Mn substituting for Al at the Σ3 (112)[1-10] symmetric tilt grain boundary in CsCl-type RuAl, 4.59 solute atoms per nm² / DFT-r2SCAN / shortest manganese-ruthenium distance 2.56 angstrom / shortest manganese-aluminum distance 2.97 angstrom / q_Bader(Mn solute) 0.69 e / additional expansion perpendicular to the boundary plane vs. the clean boundary 0.03 angstrom / manganese solute magnetic moment 3.24 μ_B